{"formula": "trigonal TaV2", "sg": "P-3m1, No. 164", "case": "using the V2W cell parameters", "xc": "HSE06 hybrid DFT", "theoretical electronic band gap [eV]": 0.00, "observed": "unstrained TaV2 (C-15, Fd-3m): band gap = 0 eV (a metal, no gap)"}
{"formula": "Sn2Si3C3", "sg": "Pm", "case": "on the lattice of Ge2Si3C3", "xc": "PET-OMat-S (machine-learned potential)", "remark": "without LO-TO splitting", "highest phonon wavenumber at q = 0 (without LO–TO splitting) [cm-1]": 984}
{"formula": "monoclinic CuHg2InSe4", "sg": "Cm, No. 8", "xc": "MACE-MPA-0 (machine-learned potential)", "cell volume per atom [A^3/atom]": 28.1}
{"formula": "wurtzite BeTe", "sg": "P63mc, No. 186", "case": "biaxially strained by -0.75% in the (11-20) plane", "xc": "GW (G₀W₀@r²SCAN)", "theoretical electronic band gap [eV]": 3.10, "observed": "unstrained BeTe (F-43m): band gap = 2.8 eV (indirect)"}
{"formula": "tetragonal Ca3EuZn2", "sg": "P4mm, No. 99", "xc": "DFT (PBEsol)", "cell volume per atom [A^3/atom]": 29.0}
{"formula": "Cs2RuO2Cl4", "sg": "I4/mmm", "xc": "HSE06 hybrid DFT", "theoretical electronic band gap [eV]": 3.06}
{"formula": "Ti3Nb3Ir2", "sg": "Pmm2", "xc": "SevenNet-0 (machine-learned potential)", "remark": "without LO-TO splitting", "highest phonon wavenumber at q = 0 (without LO–TO splitting) [cm-1]": 231}
{"formula": "rhombohedral ordered Ga1.5Al0.5O3", "sg": "R-3, No. 148", "xc": "HSE06 hybrid DFT", "enthalpy of formation [eV/atom]": -2.20}
{"formula": "cubic In8Ni3Pd", "sg": "Pm-3m, No. 221", "xc": "r2SCAN meta-GGA", "D_calc [g cm⁻³]": 8.268, "average nearest-neighbor distance ⟨dNN⟩ [angstrom]": 2.685, "length of lattice vector a [angstrom]": 6.225, "mean separation ⟨d⟩ between palladium and its 8 closest neighbors [angstrom]": 2.745, "mean separation ⟨d⟩ between nickel and its 8 closest neighbors [angstrom]": 2.679}
{"formula": "TaCr7", "sg": "I4/mmm", "xc": "HSE06 hybrid DFT", "remark": "without LO-TO splitting", "highest phonon wavenumber at q = 0 (without LO–TO splitting) [cm-1]": 364}
{"formula": "tetragonal CdHfN2", "sg": "I41/amd, No. 141", "xc": "HSE06 hybrid DFT", "theoretical Eg (direct) [eV]": 2.725, "harmonic mean of the directional hole effective masses [m₀]": 0.561}
{"formula": "monoclinic Al3As2GaSeSn", "sg": "Cm, No. 8", "xc": "optB86b-vdW", "harmonic mean of the directional hole effective masses [m₀]": 0.461}
{"formula": "Mg2HgZnTe4", "sg": "R3m", "xc": "r2SCAN meta-GGA", "remark": "without LO-TO splitting", "highest phonon wavenumber at q = 0 (without LO–TO splitting) [cm-1]": 278}
{"formula": "InGa4As2Sb3", "sg": "Imm2", "xc": "DFT (PBEsol)", "enthalpy of formation [eV/atom]": -0.15}
{"formula": "orthorhombic AgNiSn8", "sg": "C222, No. 21", "xc": "vdW-DF-cx", "remark": "doubtful: it includes the strain energy of another functional's geometry", "enthalpy of formation [eV/atom]": -0.11}
{"formula": "orthorhombic Al3Au5PdZr3", "sg": "Imm2, No. 44", "xc": "DFT (PBEsol)", "electronic DOS in a window of about ±0.4 eV centered on the Fermi energy [states/eV per atom]": 0.320, "highest Γ-point phonon frequency of the simulation cell [cm-1]": 246.9}
{"formula": "monoclinic ordered CdS0.25Se0.5Te0.25", "sg": "P2/m, No. 10", "xc": "DFT (PBEsol)", "lowest q = 0 optical phonon frequency ν_opt (minus sign if imaginary) [cm-1]": -47.77}
{"formula": "tetragonal CuFePd2", "sg": "P4/mmm, No. 123", "case": "+1.5% [001] uniaxial strain, lateral dimensions fixed", "xc": "HSE06 hybrid DFT", "remark": "doubtful: the cells may be in different spin or electronic states, so their differences needn't come from the stated change", "total magnetic moment per atom [μB/atom]": 0.96}
{"formula": "tetragonal Ba5OSb2Te", "sg": "P4/mmm, No. 123", "xc": "MACE-MPA-0 (machine-learned potential)", "elastic tensor component C44 [GPa]": 13.21, "Poisson's ratio (Hill)": 0.265, "isotropic aggregate VP [km s⁻¹]": 3.329, "aggregate shear-wave velocity VS [km s⁻¹]": 1.882, "θD^el [K]": 183.1}
{"formula": "rhombohedral I6K3Y", "sg": "R-3, No. 148", "xc": "LAK", "cell volume per atom [A^3/atom]": 47.6}
{"formula": "cubic ordered MgTe0.25Se0.75", "sg": "Pm-3m, No. 221", "case": "biaxially strained by +1% in the (111) plane", "xc": "PBEsol+D3(BJ)-ATM", "strain energy per atom [meV per atom]": 1.692, "⟨σ∥⟩ (tension positive) [GPa]": 1.272}
{"formula": "tetragonal AgGaO2", "sg": "I-42d, No. 122", "case": "+1.2% strain applied along the [110] axis", "xc": "DFT (PBEsol)", "electronic DOS in a window of about ±0.2 eV centered on the Fermi energy [states/eV per atom]": 0.272, "strain energy per atom [meV per atom]": 0.447, "tension-positive uniaxial stress [GPa]": 0.889}
{"formula": "La3Ga2", "sg": "I4/mmm", "case": "+3% biaxial strain in the (001) plane, other dimensions held", "xc": "HSEsol", "lowest q = 0 optical phonon frequency ν_opt (minus sign if imaginary) [cm-1]": 41.33}
{"formula": "tetragonal BV", "sg": "I41/amd, No. 141", "xc": "r2SCAN meta-GGA", "D_calc [g cm⁻³]": 5.721, "average nearest-neighbor distance ⟨dNN⟩ [angstrom]": 2.011, "length of lattice vector a [angstrom]": 2.988, "unit-cell parameter c [angstrom]": 16.05, "min. NN distance for V [angstrom]": 2.224, "observed": "BV (CrB type, Cmcm): density = 5.44 g/cm³ (pycnometry)"}